First-principles data

r²SCAN shifted to the HSE06 gap gives SrCeSiO5 (C2/c) an energy at which direct absorption first reaches 1 per micrometre of 4.42 eV, a calculated E$_{onset}$ − E$_{g}$ of 0.24 eV, an energy at which direct absorption first reaches 10 per micrometre of 4.64 eV, an α$_{dir}$(589 nm) of 0.00 per μm and a theoretical maximum power conversion efficiency of a 0.5 μm thick solar cell from direct absorption of 0.0 %.
r²SCAN shifted to the HSE06 gap gives hexagonal O$_{9}$RbSi$_{3}$Ta (No. 188) an energy at which direct absorption first reaches 1 per micrometre of 6.04 eV, a calculated E$_{onset}$ − E$_{g}$ of 0.01 eV, an energy at which direct absorption first reaches 10 per micrometre of 6.23 eV, an α$_{dir}$(589 nm) of 0.00 per μm and a theoretical maximum power conversion efficiency of a 0.5 μm thick solar cell from direct absorption of 0.0 %.
r²SCAN shifted to the HSE06 gap predicts that CaTaBO5 (C2/c) has an energy at which direct absorption first reaches 1 per micrometre of 5.15 eV, a calculated E$_{onset}$ − E$_{g}$ of 0.23 eV, an energy at which direct absorption first reaches 10 per micrometre of 5.66 eV, an α$_{dir}$(589 nm) of 0.00 per μm and a theoretical maximum power conversion efficiency of a 0.5 μm thick solar cell from direct absorption of 0.0 %.
r²SCAN+U shifted to the HSE06 gap gives Cs2UF6 (P-3m1) an energy at which direct absorption first reaches 1 per micrometre of 6.13 eV, a calculated E$_{onset}$ − E$_{g}$ of 2.55 eV, an energy at which direct absorption first reaches 10 per micrometre of 6.52 eV, an α$_{dir}$(589 nm) of 0.00 per μm and a theoretical maximum power conversion efficiency of a 0.5 μm thick solar cell from direct absorption of 0.0 %.